Computed values

[RPBE//rev-vdW-DF2] step SiH2Cl2* → SiH2Cl* + Cl* on Cp-precovered NiSi(111) (Ni/Si termination, 1.9 Cp nm⁻²), 1.54 nm² cell (remark: getting through the layer probably has a higher barrier; only an estimate, as no saddle converged; the clean surface's cell may differ in width; the clean surface's value is doubtful; it binds differently on the clean surface): energy of the transition state less that on the clean surface, both relative to the gas = -0.29 eV